First-principles data

Q: What does PBE0-D3(BJ)//ωB97X-D3(BJ) give for the gas-phase dissociative electron attachment e⁻ + Ru(O)H2 → RuH2⁻ + O (remark: not checked against measurements)?
A: The thermochemical threshold at 0 K is 4.07 eV.

Task: estimate the r2SCAN-D4//ωB97X-D3(BJ) result for the gas-phase dissociative ionization e⁻ + InH(OtBu) → In(OtBu) + H⁺ + 2 e⁻ (remark: not checked against measurements).
Answer: thermochemical threshold at 0 K 14.65 eV

Q: What does r2SCAN-D4//ωB97X-D3(BJ) give for the gas-phase ion-pair formation e⁻ + AlH2(iPr) → AlH(iPr)⁺ + H⁻ + e⁻ (remark: not checked against measurements)?
A: The thermochemical threshold at 0 K is 9.30 eV.

Task: estimate the PBE0-D3(BJ)//ωB97X-D3(BJ) result for the gas-phase ion-pair formation e⁻ + IrCp(SMe2) → IrCp⁻ + Me2S⁺ + e⁻ (remark: not checked against measurements; a ground state's spin is unsure).
Answer: thermochemical threshold at 0 K 9.53 eV

Task: estimate the B2GP-PLYP-D3(BJ)//ωB97X-D3(BJ) result for the reaction CrO2Br2(g) + e⁻ → CrOBr2⁺(g) + O⁻(g) + e⁻ (remark: not checked against measurements; the double hybrid and the other functionals disagree).
Answer: thermochemical threshold at 0 K 15.26 eV

Task: estimate the r2SCAN-D4//ωB97X-D3(BJ) result for the gas-phase dissociative electron attachment e⁻ + MoFCl → MoF⁻ + Cl (remark: not checked against measurements; a ground state's spin is unsure).
Answer: thermochemical threshold at 0 K 3.46 eV

Task: estimate the CCSD(T)//ωB97X-D3(BJ) result for the gas-phase dissociative ionization e⁻ + PH2(tBu) → PH2⁺ + tBu + 2 e⁻ (remark: not checked against measurements).
Answer: thermochemical threshold at 0 K 12.60 eV

Task: estimate the r2SCAN-D4//ωB97X-D3(BJ) result for the gas-phase dissociative electron attachment e⁻ + Sn(O)Me → SnO⁻ + CH3 (remark: not checked against measurements).
Answer: thermochemical threshold at 0 K -0.15 eV

Q: What does r2SCAN-D4//ωB97X-D3(BJ) give for the gas-phase dissociative ionization e⁻ + BHEt → BH⁺ + C2H5 + 2 e⁻ (remark: not checked against measurements)?
A: The thermochemical threshold at 0 K is 13.09 eV.

Q: What does r2SCAN-D4//ωB97X-D3(BJ) give for the gas-phase dissociative ionization e⁻ + IrCp(thf) → IrCp⁺ + THF + 2 e⁻ (thf: tetrahydrofuran) (remark: not checked against measurements; a ground state's spin is unsure)?
A: The thermochemical threshold at 0 K is 7.83 eV.

Task: estimate the r2SCAN-D4//ωB97X-D3(BJ) result for the gas-phase dissociative electron attachment e⁻ + Se(vinyl)2 → Se(vinyl)⁻ + C2H3 (remark: not checked against measurements).
Answer: thermochemical threshold at 0 K 0.81 eV

Task: estimate the B2GP-PLYP-D3(BJ)//ωB97X-D3(BJ) result for the gas-phase ion-pair formation e⁻ + Mo(CO)(PF3) → Mo(CO)⁺ + PF3⁻ + e⁻ (remark: not checked against measurements; a ground state's spin is unsure).
Answer: thermochemical threshold at 0 K 8.51 eV

Q: What does B2GP-PLYP-D3(BJ)//ωB97X-D3(BJ) give for the gas-phase electron-impact dissociative ionization RhCl2Br + e⁻ → Br⁺ + RhCl2 + 2e⁻ (remark: not checked against measurements; a ground state's spin is unsure)?
A: The thermochemical threshold at 0 K is 13.55 eV.

Task: estimate the B2GP-PLYP-D3(BJ)//ωB97X-D3(BJ) result for the gas-phase ion-pair formation e⁻ + ZnMe(Me-amd) → Zn(Me-amd)⁺ + CH3⁻ + e⁻ (Me-amd: N,N'-dimethylacetamidinato) (remark: not checked against measurements).
Answer: thermochemical threshold at 0 K 9.63 eV

Q: What does r2SCAN-D4//ωB97X-D3(BJ) give for the gas-phase dissociative electron attachment e⁻ + AlMe2(NHMe) → AlMe(NHMe) + CH3⁻ (remark: not checked against measurements)?
A: The thermochemical threshold at 0 K is 3.41 eV.

Task: estimate the ωB97M-V//ωB97X-D3(BJ) result for the gas-phase dissociative electron attachment e⁻ + TaCl3(NMe2) → TaCl2(NMe2)⁻ + Cl (remark: not checked against measurements; a ground state's spin is unsure).
Answer: thermochemical threshold at 0 K 3.73 eV

Q: What does PBE0-D3(BJ)//ωB97X-D3(BJ) give for the gas-phase dissociative electron attachment e⁻ + Si(nBu)Cl2 → Si(nBu)Cl⁻ + Cl (remark: not checked against measurements)?
A: The thermochemical threshold at 0 K is 2.56 eV.

Task: estimate the r2SCAN-D4//ωB97X-D3(BJ) result for the gas-phase electron-impact dissociative ionization SiCl2(NiPr2) + e⁻ → Cl⁺ + SiCl(NiPr2) + 2e⁻ (remark: not checked against measurements).
Answer: thermochemical threshold at 0 K 16.02 eV

Q: What does r2SCAN-D4//ωB97X-D3(BJ) give for the gas-phase dissociative electron attachment e⁻ + BMe2(OH) → BMe(OH) + CH3⁻ (remark: not checked against measurements)?
A: The thermochemical threshold at 0 K is 4.20 eV.

Task: estimate the B2GP-PLYP-D3(BJ)//ωB97X-D3(BJ) result for the gas-phase dissociative electron attachment e⁻ + C2F5CH2OH → CF3CF2CH2O + H⁻ (parent molecule: 2,2,3,3,3-pentafluoro-1-propanol) (remark: not checked against measurements).
Answer: thermochemical threshold at 0 K 3.94 eV

Task: estimate the PBE0-D3(BJ)//ωB97X-D3(BJ) result for the gas-phase electron-impact dissociative ionization Ni(CO)3(PH3) + e⁻ → PH3⁺ + Ni(CO)3 + 2e⁻ (remark: not checked against measurements).
Answer: thermochemical threshold at 0 K 10.70 eV

Task: estimate the r2SCAN-D4//ωB97X-D3(BJ) result for the gas-phase DEA reaction HCOCl + e⁻ → CHCl + O⁻ (remark: not checked against measurements; a ground state's spin is unsure).
Answer: thermochemical threshold at 0 K 6.29 eV

Task: estimate the CCSD(T)//ωB97X-D3(BJ) result for the RhBr⁺ + CO + 2e⁻ channel in electron ionization of gas-phase RhBr(CO) (remark: not checked against measurements).
Answer: thermochemical threshold at 0 K 10.59 eV

Task: estimate the B2GP-PLYP-D3(BJ)//ωB97X-D3(BJ) result for the gas-phase electron-impact dissociative ionization Mo(CO)2(N2) + e⁻ → CO⁺ + Mo(CO)(N2) + 2e⁻ (remark: not checked against measurements; a ground state's spin is unsure).
Answer: thermochemical threshold at 0 K 16.82 eV